First-principles data

Calculations on CaZn₇Co₁₅GaS₃₂ [R3m, no. 160] with r²SCAN yield a G of 56 GPa and a modulus of elasticity of 143 GPa.